DFT results

Ta-Pt-Al compound TaPtAl (No. 216) by HSE06 with spin–orbit coupling -> S_undoped(600 K) with DOS scattering -784 μV/K, S_undoped(900 K) with DOS scattering -518 μV/K